Calculated properties

According to optB88-vdW//rev-vdW-DF2, CF3CHO adsorbed on Ir(111) (remark: the same calculation in rev-vdW-DF2 missed its lab check on binding energies) has a harmonic free energy of adsorption at 10 Pa (200 °C) of 0.28 eV, a harmonic free energy of adsorption at 10 Pa (300 °C) of 0.57 eV and a harmonic free energy of adsorption at 10 Pa (400 °C) of 0.85 eV.

According to r2SCAN+rVV10//rev-vdW-DF2, Mo(C6H6)2_ads on molybdenum (321) (remark: the same calculation in rev-vdW-DF2 missed its lab check on binding energies) has a harmonic free energy of adsorption at 10 Pa (200 °C) of -4.25 eV, a harmonic free energy of adsorption at 10 Pa (300 °C) of -3.99 eV and a harmonic free energy of adsorption at 10 Pa (400 °C) of -3.73 eV.

At the r2SCAN+rVV10//rev-vdW-DF2 level, SiH3CH3 adsorbed on Ni/Si-terminated NiSi(010) (axes b < a < c) (remark: the same calculation in rev-vdW-DF2 missed its lab check on binding energies) shows a harmonic free energy of adsorption at 10 Pa (200 °C) of 0.14 eV, a harmonic free energy of adsorption at 10 Pa (300 °C) of 0.38 eV and a harmonic free energy of adsorption at 10 Pa (400 °C) of 0.63 eV.

At the r2SCAN+rVV10//rev-vdW-DF2 level, cyclo[C(CHCH2)CHCHCHCHCH] adsorbed on Ru(10-11) (remark: the same calculation in rev-vdW-DF2 missed its lab check on binding energies) shows a harmonic free energy of adsorption at 10 Pa (200 °C) of -3.11 eV, a harmonic free energy of adsorption at 10 Pa (300 °C) of -2.79 eV and a harmonic free energy of adsorption at 10 Pa (400 °C) of -2.47 eV.

At the optB88-vdW//rev-vdW-DF2 level, CH3OH adsorbed on Si-terminated IrSi(011) (axes b < a < c) (remark: the same calculation in rev-vdW-DF2 missed its lab check on binding energies) shows a harmonic free energy of adsorption at 10 Pa (200 °C) of 0.26 eV, a harmonic free energy of adsorption at 10 Pa (300 °C) of 0.50 eV and a harmonic free energy of adsorption at 10 Pa (400 °C) of 0.74 eV.

At the RPBE//rev-vdW-DF2 level, CO on Si-terminated Mo5Si3(110) (remark: the same calculation in rev-vdW-DF2 missed its lab check on binding energies) shows a harmonic free energy of adsorption at 10 Pa (200 °C) of -0.07 eV, a harmonic free energy of adsorption at 10 Pa (300 °C) of 0.16 eV and a harmonic free energy of adsorption at 10 Pa (400 °C) of 0.39 eV.

At the RPBE//rev-vdW-DF2 level, MoO2Br adsorbed on Si-terminated hexagonal MoSi2(10-11) (remark: the same calculation in rev-vdW-DF2 missed its lab check on binding energies) shows a harmonic free energy of adsorption at 10 Pa (200 °C) of -1.74 eV, a harmonic free energy of adsorption at 10 Pa (300 °C) of -1.44 eV and a harmonic free energy of adsorption at 10 Pa (400 °C) of -1.13 eV.

At the rev-vdW-DF2 level, Rh(C2H4)2Cp adsorbed on Rh(111) (remark: this method missed its lab check on binding energies) shows a harmonic free energy of adsorption at 10 Pa (200 °C) of -0.10 eV, a harmonic free energy of adsorption at 10 Pa (300 °C) of 0.17 eV and a harmonic free energy of adsorption at 10 Pa (400 °C) of 0.44 eV.

At the RPBE//rev-vdW-DF2 level, SiCl2I2 adsorbed on the (131) surface of C54-phase TiSi2 with mixed Si/Ti termination (lattice parameters a < b < c) (remark: the same calculation in rev-vdW-DF2 missed its lab check on binding energies; an adsorbate has partly split; some starts fell apart, so it may be short-lived) shows a harmonic free energy of adsorption at 10 Pa (200 °C) of 0.30 eV, a harmonic free energy of adsorption at 10 Pa (300 °C) of 0.56 eV and a harmonic free energy of adsorption at 10 Pa (400 °C) of 0.82 eV.

According to optB88-vdW//rev-vdW-DF2, CH3C(CH2)CH3 on Al-terminated RuAl(100) (remark: the same calculation in rev-vdW-DF2 missed its lab check on binding energies) has a harmonic free energy of adsorption at 10 Pa (200 °C) of 0.34 eV, a harmonic free energy of adsorption at 10 Pa (300 °C) of 0.60 eV and a harmonic free energy of adsorption at 10 Pa (400 °C) of 0.87 eV.

According to rev-vdW-DF2, AlCl3 on Al-terminated Al3Ta(110) (remark: this method missed its lab check on binding energies) has a harmonic free energy of adsorption at 10 Pa (200 °C) of -1.05 eV, a harmonic free energy of adsorption at 10 Pa (300 °C) of -0.80 eV and a harmonic free energy of adsorption at 10 Pa (400 °C) of -0.55 eV.

According to rev-vdW-DF2, CH3I on Al-terminated γ-TiAl(110) (remark: this method missed its lab check on binding energies) has a harmonic free energy of adsorption at 10 Pa (200 °C) of 0.67 eV, a harmonic free energy of adsorption at 10 Pa (300 °C) of 0.88 eV and a harmonic free energy of adsorption at 10 Pa (400 °C) of 1.09 eV.

At the r2SCAN+rVV10//rev-vdW-DF2 level, the CH2CH2CH2CH2CH2CH2CHCH ring adsorbed on Pt(111) (remark: the same calculation in rev-vdW-DF2 missed its lab check on binding energies) shows a harmonic free energy of adsorption at 10 Pa (200 °C) of -0.76 eV, a harmonic free energy of adsorption at 10 Pa (300 °C) of -0.48 eV and a harmonic free energy of adsorption at 10 Pa (400 °C) of -0.19 eV.

At the optB88-vdW//rev-vdW-DF2 level, O2_ads on cobalt (0001) (remark: the same calculation in rev-vdW-DF2 missed its lab check on binding energies; some starts fell apart, so it may be short-lived) shows a harmonic free energy of adsorption at 10 Pa (200 °C) of 0.26 eV, a harmonic free energy of adsorption at 10 Pa (300 °C) of 0.49 eV and a harmonic free energy of adsorption at 10 Pa (400 °C) of 0.72 eV.

According to rev-vdW-DF2, CH2NH* on N/Ti-terminated TiN(100) (remark: this method missed its lab check on binding energies) has a harmonic free energy of adsorption at 10 Pa (200 °C) of 0.17 eV, a harmonic free energy of adsorption at 10 Pa (300 °C) of 0.41 eV and a harmonic free energy of adsorption at 10 Pa (400 °C) of 0.65 eV.

At the r2SCAN+rVV10//rev-vdW-DF2 level, H2 adsorbed on Ni-terminated δ-Ni2Si(100) (axes b < a < c) (remark: the same calculation in rev-vdW-DF2 missed its lab check on binding energies) shows a harmonic free energy of adsorption at 10 Pa (200 °C) of 0.25 eV, a harmonic free energy of adsorption at 10 Pa (300 °C) of 0.44 eV and a harmonic free energy of adsorption at 10 Pa (400 °C) of 0.64 eV.

At the RPBE//rev-vdW-DF2 level, AlCpI2 adsorbed on Al-terminated θ-CuAl2(001) (remark: the same calculation in rev-vdW-DF2 missed its lab check on binding energies; an adsorbate has partly split) shows a harmonic free energy of adsorption at 10 Pa (200 °C) of 0.27 eV, a harmonic free energy of adsorption at 10 Pa (300 °C) of 0.54 eV and a harmonic free energy of adsorption at 10 Pa (400 °C) of 0.79 eV.

At the optB88-vdW//rev-vdW-DF2 level, AlF3* on Al/Rh-terminated RhAl(110) (remark: the same calculation in rev-vdW-DF2 missed its lab check on binding energies) shows a harmonic free energy of adsorption at 10 Pa (200 °C) of -0.82 eV, a harmonic free energy of adsorption at 10 Pa (300 °C) of -0.56 eV and a harmonic free energy of adsorption at 10 Pa (400 °C) of -0.31 eV.

According to rev-vdW-DF2, BH2N(CH3)2_ads on tungsten (110) (remark: this method missed its lab check on binding energies) has a harmonic free energy of adsorption at 10 Pa (200 °C) of -1.38 eV, a harmonic free energy of adsorption at 10 Pa (300 °C) of -1.10 eV and a harmonic free energy of adsorption at 10 Pa (400 °C) of -0.81 eV.

According to RPBE//rev-vdW-DF2, SiI4 adsorbed on Si-terminated Mo3Si(110) (remark: the same calculation in rev-vdW-DF2 missed its lab check on binding energies; some starts fell apart, so it may be short-lived) has a harmonic free energy of adsorption at 10 Pa (200 °C) of 0.43 eV, a harmonic free energy of adsorption at 10 Pa (300 °C) of 0.70 eV and a harmonic free energy of adsorption at 10 Pa (400 °C) of 0.96 eV.

At the optB88-vdW//rev-vdW-DF2 level, the cyclic fragment cyclo[CH2CH2CH2CH2CH2CH2] adsorbed on Si-terminated WSi2(112) in its tetragonal form (remark: the same calculation in rev-vdW-DF2 missed its lab check on binding energies) shows a harmonic free energy of adsorption at 10 Pa (200 °C) of 0.54 eV, a harmonic free energy of adsorption at 10 Pa (300 °C) of 0.77 eV and a harmonic free energy of adsorption at 10 Pa (400 °C) of 0.98 eV.

According to RPBE//rev-vdW-DF2, AlH3(N(CH3)3)/CoAl(110) (Al/Co termination) (remark: the same calculation in rev-vdW-DF2 missed its lab check on binding energies) has a harmonic free energy of adsorption at 10 Pa (200 °C) of -1.17 eV, a harmonic free energy of adsorption at 10 Pa (300 °C) of -0.91 eV and a harmonic free energy of adsorption at 10 Pa (400 °C) of -0.65 eV.

According to rev-vdW-DF2, SiH3I adsorbate on Si-terminated RhSi(011) with the MnP structure (lattice axes b < a < c) (remark: this method missed its lab check on binding energies; a pose with a barely broken bond is lower; some starts fell apart, so it may be short-lived) has a harmonic free energy of adsorption at 10 Pa (200 °C) of 0.43 eV, a harmonic free energy of adsorption at 10 Pa (300 °C) of 0.68 eV and a harmonic free energy of adsorption at 10 Pa (400 °C) of 0.94 eV.

At the r2SCAN+rVV10//rev-vdW-DF2 level, Ni(acac)2 adsorbed on Si-terminated NiSi2(111) (acac: acetylacetonate) (remark: the same calculation in rev-vdW-DF2 missed its lab check on binding energies) shows a harmonic free energy of adsorption at 10 Pa (200 °C) of -0.99 eV, a harmonic free energy of adsorption at 10 Pa (300 °C) of -0.70 eV and a harmonic free energy of adsorption at 10 Pa (400 °C) of -0.41 eV.

At the rev-vdW-DF2 level, adsorbed SiCl2I2 on the Ru/Si-terminated (110) surface of CsCl-type RuSi (remark: this method missed its lab check on binding energies; some starts fell apart, so it may be short-lived) shows a harmonic free energy of adsorption at 10 Pa (200 °C) of 0.25 eV, a harmonic free energy of adsorption at 10 Pa (300 °C) of 0.51 eV and a harmonic free energy of adsorption at 10 Pa (400 °C) of 0.77 eV.

According to rev-vdW-DF2, AlH3(N(CH3)3)/NiAl(110) (Al/Ni termination) (remark: this method missed its lab check on binding energies) has a harmonic free energy of adsorption at 10 Pa (200 °C) of -0.64 eV, a harmonic free energy of adsorption at 10 Pa (300 °C) of -0.38 eV and a harmonic free energy of adsorption at 10 Pa (400 °C) of -0.12 eV.

At the rev-vdW-DF2 level, N2H4 on Cu(111) (remark: this method missed its lab check on binding energies) shows a harmonic free energy of adsorption at 10 Pa (200 °C) of 0.36 eV, a harmonic free energy of adsorption at 10 Pa (300 °C) of 0.58 eV and a harmonic free energy of adsorption at 10 Pa (400 °C) of 0.81 eV.

At the rev-vdW-DF2 level, SiO* on Co/Si-terminated CoSi(100) (remark: this method missed its lab check on binding energies) shows a harmonic free energy of adsorption at 10 Pa (200 °C) of -1.31 eV, a harmonic free energy of adsorption at 10 Pa (300 °C) of -1.06 eV and a harmonic free energy of adsorption at 10 Pa (400 °C) of -0.81 eV.

At the optB88-vdW//rev-vdW-DF2 level, SiBrI3 adsorbed on Si-terminated NbSi2(10-12) (remark: the same calculation in rev-vdW-DF2 missed its lab check on binding energies) shows a harmonic free energy of adsorption at 10 Pa (200 °C) of 0.41 eV, a harmonic free energy of adsorption at 10 Pa (300 °C) of 0.67 eV and a harmonic free energy of adsorption at 10 Pa (400 °C) of 0.93 eV.

At the optB88-vdW//rev-vdW-DF2 level, TaBr3 adsorbed on Si-terminated TaSi2(10-12) (remark: the same calculation in rev-vdW-DF2 missed its lab check on binding energies; the surface itself rearranges) shows a harmonic free energy of adsorption at 10 Pa (200 °C) of -2.99 eV, a harmonic free energy of adsorption at 10 Pa (300 °C) of -2.68 eV and a harmonic free energy of adsorption at 10 Pa (400 °C) of -2.38 eV.

At the r2SCAN+rVV10//rev-vdW-DF2 level, Al(C2H5)2Br* on Al/Sc-terminated Al3Sc(111) (remark: the same calculation in rev-vdW-DF2 missed its lab check on binding energies; some starts fell apart, so it may be short-lived) shows a harmonic free energy of adsorption at 10 Pa (200 °C) of -0.46 eV, a harmonic free energy of adsorption at 10 Pa (300 °C) of -0.19 eV and a harmonic free energy of adsorption at 10 Pa (400 °C) of 0.08 eV.

According to rev-vdW-DF2, CH2CHCHCCCH2* on Al/Ir-terminated IrAl(110) (remark: this method missed its lab check on binding energies) has a harmonic free energy of adsorption at 10 Pa (200 °C) of -1.83 eV, a harmonic free energy of adsorption at 10 Pa (300 °C) of -1.50 eV and a harmonic free energy of adsorption at 10 Pa (400 °C) of -1.16 eV.